According to RPBE on r²SCAN geometries, Ge on Zr's site in amorphous Ni50Zr50 (mean over sites) (remark: not checked against measurements; a learned potential made the glass; only 1 site gave a value; sites were chosen for an easy hop of the host's atom) has a jump barrier into an adjacent zirconium vacancy of 0.24 eV.
According to r2SCAN, Mg on Zr's site in amorphous Zr41Si11N48 (mean over sites) (remark: not checked against measurements; a learned potential made the glass; sites were chosen for an easy hop of the host's atom) has a jump barrier into an adjacent zirconium vacancy of 1.04 eV.